{"formula": "orthorhombic lead cadmium tin telluride (PbCdSn2Te4)", "sg": "Imma", "xc": "DFT-r2SCAN", "theoretical density [g/cm3]": 6.943, "average nearest-neighbor distance [Å]": 3.144, "cell parameter a [Å]": 8.945, "b [Å]": 9.004, "c [Å]": 12.68, "Te-site bond length averaged over the 6 nearest neighbours [Å]": 3.173}
{"formula": "Pb4Zn2Se5Te", "sg": "P-3m1", "xc": "DFT-r2SCAN", "theoretical density [g/cm3]": 7.747, "average nearest-neighbor distance [Å]": 2.948, "cell parameter a [Å]": 4.192, "c [Å]": 20.87, "Zn-site bond length averaged over the 6 nearest neighbours [Å]": 2.844}
{"formula": "tetragonal sodium lithium mercury telluride (NaLiHgTe2)", "sg": "I-4m2", "xc": "DFT-PBEsol", "theoretical density [g/cm3]": 5.723, "average nearest-neighbor distance [Å]": 3.003, "cell parameter a [Å]": 4.393, "c [Å]": 14.61, "Na-site bond length averaged over the 8 nearest neighbours [Å]": 3.607}
{"formula": "hexagonal indium tin nitride (In2SnN)", "sg": "P63/mmc", "xc": "DFT-r2SCAN", "theoretical density [g/cm3]": 7.470, "average nearest-neighbor distance [Å]": 2.618, "cell parameter a [Å]": 3.373, "c [Å]": 16.35, "In-site bond length averaged over the 3 nearest neighbours [Å]": 2.372}